- Ta adatom on free-standing 1L 1H-MoS2 with one V_Mo point defect: RPBE on r²SCAN+rVV10 geometries (remark: the same calculation in r2SCAN+rVV10 missed its lab check) E_bind at the most favourable binding site, free-atom reference, positive when bound 14.60 eV, relative energy of the deepest site (zero: adatom on pristine sheet) -12.29 eV